- W3GeSi5 (space group Fmm2, orthorhombic), neutral interstitial O atom, vs. pure elements, 27 atoms/cell: r²SCAN E_f 1.73 eV
- MoAl12 (space group Im-3, cubic), neutral Al interstitial, Mo-rich environment, 26 atoms per supercell: LDA (remark: doubtful: it includes the strain energy of another functional's geometry) E_f 1.50 eV
- Ti3Pt2Pd3Si8 (space group Pm), neutral Pt-on-Pd antisite (6-fold site), 32-atom cell, from the pure elements: PET-MAD-S 1.6 (machine-learned potential) E_f -0.39 eV
- Ta6SnPb (space group Pm-3), neutral Ta-on-Sn antisite, 32-atom cell, from the pure elements: GGA-PBEsol E_f -0.31 eV
- Nb3Ir (space group Pm-3n, cubic), neutral missing Ir atom, Nb-rich environment, 32 atoms per supercell: SevenNet-l3i5 (machine-learned potential) E_f 2.17 eV
- ordered InGa0.5Al0.5S3 (space group R3, rhombohedral), neutral missing In atom (site 2 of 2), vs. pure elements, 30 atoms/cell: LDA (remark: doubtful: it includes the strain energy of another functional's geometry) E_f 5.12 eV
- Ga6N3P2As (space group P1), neutral Ga vacancy (site 5 of 6), 24-atom cell, from the pure elements: GGA-PBE (remark: doubtful: it includes the strain energy of another functional's geometry) E_f 2.12 eV
- ordered In0.5Al0.5As0.5P0.5 (space group P3m1, trigonal), neutral P interstitial, vs. pure elements, 36 atoms/cell: SevenNet-0 (machine-learned potential) E_f 1.44 eV